Computed values

[r²SCAN+U and HSE06] rhombohedral MgNiFe4O8 (R3m, #160): highest polar longitudinal optical phonon frequency = 691 1/cm